Calculated properties

hydroxylated m-ZrO2(-111) at a bridging OH coverage of 4.5 nm⁻², C atom (bonded to 3 H and O) of intact adsorbed SiMe3(OMe), surface concentration Γ = 0.75 nm⁻²; r2SCAN+rVV10 (remark: a bond of the surface opens); smallest bonded C–H distance 1.08 Å; largest bond length d(C–H) 1.09 Å; bond distance R(C–O) 1.45 Å; vertical distance above the highest heavy atom of the adsorbate-free surface 1.8 Å
uncovered, distorted (100) face of TaN in its cubic phase, C atom (bonded to 3 H and C) of intact adsorbed EtCOOH, surface concentration Γ = 0.65 nm⁻²; r2SCAN+rVV10 (remark: the thin slab distorts; the surface is metastable, as it has a lower form; at best metastable, as a reacted form is lower); smallest bonded C–H distance 1.09 Å; largest bond length d(C–H) 1.10 Å; r(C-C) 1.52 Å; vertical distance above the highest heavy atom of the adsorbate-free surface 2.7 Å
surface-fluorinated (-111)-oriented monoclinic HfO2 (fluorine areal density 18.3 nm⁻²), C atom (bonded to 3 H and N; C-N 1.45 Å; one of 2 alike) of intact adsorbed Hf(NEtMe)4, surface concentration Γ = 0.76 nm⁻²; r2SCAN+rVV10 (remark: the surface is metastable, as it has a lower form; a bond of the surface opens); smallest bonded C–H distance 1.09 Å; largest bond length d(C–H) 1.10 Å; vertical distance above the highest heavy atom of the adsorbate-free surface 5.4 Å